First-principles data

Task: estimate the TASK on r2SCAN geometries result for crystalline InGaZnO4 (R3m) containing 7.7×10²⁰ cm⁻³ of substitutional W on 6.25% of the Zn positions (Ga and Zn on distinct layers, neutral supercell dopants, host r2SCAN lattice constants, 3m site symmetry, SOC neglected) (remark: not checked against measurements).
Answer: mean position of the second-lowest minority-spin-channel W-d state in the conduction band with respect to the valence-band top 5.78 eV, bottom of the second-lowest minority-spin W d level in the conduction band above the valence band edge 5.73 eV, second-lowest minority-spin W-d level in the conduction band, top edge vs. VBM 5.82 eV, filling of the second-lowest minority-spin W d level in the conduction band 0.0 % and tungsten fraction of the second-lowest minority-spin W d-derived level in the conduction band 61 %